HSE06 run on F on N's site with added H near the interface of Al2O3 on GaN(0001), 6.2 Å into the GaN from interface 1, the Ga face, (0001), of GaN against Al2O3 (remark: one site in one model; this method missed its lab check) finished: E(+3/+1) − EV, with EV of GaN = 1.34 eV
PBEsol ΔSCF on r2SCAN+rVV10 geometries run on clean (001)-oriented monoclinic HfO2 surface, N atom (in C4H13N2Si; bonded to 2 C and Si, and to Hf of the surface) of reacted SiH(NMe2)3 (split into C4H13N2Si (on Hf and O) and C2H6N (on Hf)), coverage 0.95 per nm² (remark: not checked against measurements; the surface is metastable, as it has a lower form; other products may be lower) finished: ΔEB(N 1s) relative to gas-phase 3DMAS (N bound to 2 C and Si) = 0.69 eV
r2SCAN run on As dangling-bond defect (two As–Ga back bonds, one As–Al) in the interfacial region of Al2O3 on As-terminated GaAs(001), 1.0 Å into the GaAs from interface 2, the lower As-terminated (001) face of GaAs against Al2O3, total charge 0, reaction: As-H + H′2 → As-H′ + HH′ (remark: one path at one site in one model; not checked against measurements) finished: reactant-state energy measured from the neutral passivated site and a gas-phase H2 molecule at infinite separation = 0.32 eV, transition-state energy relative to the isolated neutral passivated site and gas-phase H2 = 1.86 eV, ΔE of the final state (reference: passivated site alone at q = 0 and free H2) = 0.14 eV
PBEsol on HSE06 geometries run on corundum (aluminum oxide), defect pair of nitrogen substituting for oxygen and yttrium substituting for aluminum, charge 0, spin 1/2, about C1 symmetry, nucleus: Al with 5 O at 1.86 to 2.01 Å and 1 N at 1.99 Å, 1.99 Å from the atom with the most spin finished: aluminum-27 nuclear quadrupole coupling eQV_zz/h = -4.89 MHz, Voronoi atomic spin population ρ = 0.001 electrons
ωB97M(2) with measured sublimation enthalpies and rev-vdW-DF2's formation energy of the solid run on reaction Ti(CH3)2Cp2(g) + 2 SiH3N(CH3)2(g) → TiSi2(s) + 2 CpH(g) + 2 CH3NCH2(g) + 1/2 C2H4(g) + 3 H2(g) + CH4(g) (remark: the same calculation in ωB97M-V missed its lab check) finished: enthalpy change of the reaction at 298 K = 2.49 eV
HSE06 run on sinoite (disilicon dinitride oxide), defect pair of boron substituting for silicon and antisite nitrogen on the oxygen sublattice, charge -1, spin 1/2, about C1 symmetry, nucleus: N with 1 B at 1.51 Å and 1 Si at 1.69 Å, part of the defect and with the most spin finished: ¹⁴N principal hyperfine coupling constant (smallest in magnitude) = -9.49 MHz, intermediate-magnitude principal value of the ¹⁴N hyperfine tensor = -11.0 MHz, largest-magnitude principal value of the ¹⁴N hyperfine tensor = 106 MHz, core-polarization contribution to the ¹⁴N isotropic hyperfine coupling constant = -38.5 MHz
PBEsol run on hydroxylated α-cristobalite SiO2(101) (single silanols, 4.9 OH/nm²), band of the O-H stretch of weakly hydrogen-bonded OH bonded to Si (the lower in wavenumber of 2 such; one mode per cell) at the reacting site before the step O-H* + Hf(MeCp)2Me(OMe) → O-Hf(MeCp)Me(OMe)* + MeCpH, 1.6 nm² cell finished: average length of the stretching bonds = 0.984 Å
PBE0-D3(BJ)//ωB97X-D3(BJ) run on protonolysis reaction SnH2(CH3)2(g) + H2(g) → SnH3(CH3)(g) + CH4(g) (remark: the same calculation in ωB97M-V missed its lab check on activation energies) finished: activation enthalpy at 298 K relative to the separated reactants on the singlet surface = 261.4 kJ/mol
PBEsol on rescaled r2SCAN geometries run on titanium trialuminide in I4/mmm, #139, freestanding 1.83-nm-thick (101)-oriented thin film, D022 structure, 21 atomic layers, both faces Al-terminated and cut 0.87 Å above the next Al layer finished: density of states at the Fermi level = 0.395 states/(eV atom)
HSE06 run on Si vacancy near the SiO2/4H-SiC(11-20) interface, 5.3 Å into the 4H-SiC from interface 1, at a site bonded to 4 C (remark: one site in one model; the defect moves or rebonds away from this site) finished: total spin moment in charge state +2 = 0.00 μB, smallest C-C interatomic distance across the vacant site (charge state +2) = 1.51 Å
HISS + one-dimensional multiphonon theory with HSE06 coupling run on beta-silicon nitride in P63/m, #176, defect pair of magnesium substituting for silicon and antisite silicon on the nitrogen sublattice, on the N site with 3 Si neighbours at a mean 1.73 Å, net spin 0 μB at charge +1 and 1 μB at charge 0 (remark: from an extrapolated curve; other routes probably dominate; such values missed their lab check badly, and real capture can be far faster) finished: electron trapping cross-section at 300 K, direct multiphonon mechanism, trap charge +1 before capture = 2.1e-22 cm²
DD-r2SCAN run on wurtzite zinc(II) oxide in P63mc, #186, arsenic substituting for zinc, net spin 1 μB at charge +2 and 0 μB at charge +1 (remark: one charge is never the lowest (negative U); one vibration describes it poorly; such values missed their lab check) finished: Huang–Rhys factor on the q = +2 potential energy surface, starting from the q = +1 structure = 31, 1D effective phonon energy ħΩ, charge +2, +2/+1 CCD = 43 meV, Huang–Rhys factor on the q = +1 potential energy surface, starting from the q = +2 structure = 46, 1D effective phonon energy ħΩ, charge +1, +2/+1 CCD = 30 meV